DFT results

According to r2SCAN, Lu₅Si₃ (P6₃/mcm, hexagonal) has an ε′(633 nm) of 5.7 and an imaginary part of the dielectric constant at a wavelength of 633 nm of 22.
At the r2SCAN level, Sc₃CuGa₂ (P3̄m1, trigonal) shows an ε′(633 nm) of 2.9 and an imaginary part of the dielectric constant at a wavelength of 633 nm of 21.
At the r2SCAN level, LaPdPtIn (P3̄m1, trigonal) shows an ε′(633 nm) of -3.4 and an imaginary part of the dielectric constant at a wavelength of 633 nm of 9.3.
According to r2SCAN, La6In5Al (Immm) has an ε′(633 nm) of -1.8 and an imaginary part of the dielectric constant at a wavelength of 633 nm of 21.